Simulation summary

Bi4Te3S3 in Pmn21 | HSE06+D3 | alloy formation enthalpy from the Pnma parent compounds Bi2S3 and Bi2Te3 49.08 meV atom⁻¹